{"formula": "alpha-N4Si3", "case": "cerium incorporated on the silicon sublattice (site 2 of 2), 1 out of 12", "xc": "PBE", "a-axis lattice constant [angstrom]": 8.003, "length of lattice vector c [angstrom]": 5.700, "average distance from the dopant site to its 4 nearest neighbors [angstrom]": 2.162, "relative change in volume per atom [%]": 6.376}